Simulation summary

Crystal; Symmetry; Case; Functional; Electron affinity [eV]
Ba3B6O11F2; P21; (10-1) surface, ending in O over Ba, O and B, from the bulk band edges; HSE06; -0.60
Sr2GeO4; P21/c; (001) surface, ending in SrO over O, from the bulk band edges; r²SCAN; 0.18
SbN2F5 (011); Immm, #71; F termination above F and SbF, from the bulk band edges; r2SCAN+rVV10; 5.76
AgMgVO4; Pnma; (100) surface, ending in O over V, Ag and 3 O, from the bulk band edges; HSE06; 4.72